Formula, Space group, Case, Functional, Remark, Energy relative to the FM-initialized state [meV per Ni atom]
NiC2N2SeS, "Cm, No. 8", 120° spiral spin structure, HSE, doubtful, 15.69